| Compound | System | Functional | Remark | Result |
|---|---|---|---|---|
| near-interface Si dangling bond with three C back-bonds at Al2O3/4H-SiC(0001) | 0.8 Å into the 4H-SiC from interface 1, the Si face, (0001), of 4H-SiC against Al2O3, total charge 0, reaction: Si• + H2O → Si-OH + H | HSE06 hybrid DFT | one path at one site in one model; an end point may not be fully relaxed; more than one step, with one saddle converged; not checked against measurements | E_a (forward) 0.27 eV |
| TiN (100), bare | bis(cyclopentadienyl)ruthenium adsorbed on a full inhibitor layer of pyridine (bound by pyridine → C5H4N* + ½ H2; 4.5 per nm²), surface cell area 1.78 nm² | r2SCAN+rVV10 | not checked against measurements | adsorption energy for molecular (undissociated) adsorption, negative if favourable -0.63 eV |
| amorphous 1:2:1 indium-gallium-zinc oxide | O atom (neighbours Zn at 1.93 Å (which has 5 O), Zn at 1.99 Å (4 O), Zn at 2.02 Å (4 O), In at 2.22 Å (4 O); 2.91 Å from the defect) at an O vacancy holding one H (charge 0; as H on metal; the missing O was bonded to 1 In, 2 Ga and 1 Zn; nearest metals Ga at 1.7 Å, In at 1.8 Å, Ga at 2.1 Å, Zn at 2.6 Å and Zn at 3.6 Å) | HSE06 on r2SCAN geometries | a learned potential made the glass; this form is never the stable one in HSE06 | l = 0 component of the spin population in the atom's PAW augmentation sphere 0.005 electrons; n_p↑ − n_p↓ within the atomic PAW sphere 0.047 electrons |
| thermally driven ALD of rhodium on the (111) face of Rh from successive pulses of Rh(C5H7O2)(CO)2, CH3CH2I and H2 | doses: 10 Pa for 2 s then 100 Pa for 10 s then 100 Pa for 10 s, with 5 s purges, acac: acetylacetonate | a mean-field microkinetic model on RPBE//rev-vdW-DF2 (worse than guessing on published processes) | this model missed its lab check; the model has no sink for the precursor's carbon, so any that stays limits growth; saturation is unsure, as dense layers rebuild the surface; no growth of Rh, with solid C favoured; that may be false, as this functional puts deposition too far uphill | net Rh GPC at 100 °C 0.044 atoms/nm² |